Computed values

## BaCuZnAs$_2$ (Cccm)
r2SCAN meta-GGA results
bulk elastic modulus: 59 GPa

## Zr$_3$GeB$_4$ (P$\bar{6}$m2)
DFT (PBE) results
bulk elastic modulus: 184 GPa